Simulation summary

1. Al3GaN4 in Pm: Boltzmann equation in r²SCAN wave-like tunneling fraction of the lattice thermal conductivity at 300 K from the Boltzmann transport equation with r2SCAN 0.06 %, ratio of κL in the most conductive direction to that in the least conductive at 300 K (Boltzmann transport, r²SCAN) 1.42, lowest directional κL at 300 K (r2SCAN, phonon BTE) 123.03 W/m·K, average relative linewidth ⟨Γ/ω⟩ at 300 K from the r2SCAN phonon Boltzmann equation 0.25 %, average lattice thermal conductivity at 300 K from the Boltzmann transport equation with r2SCAN 142.80 W/m·K, isotropically averaged lattice contribution to the thermal conductivity for a crystallite size of 20 nm at 300 K (DFT, r2SCAN) 17.7 W/m·K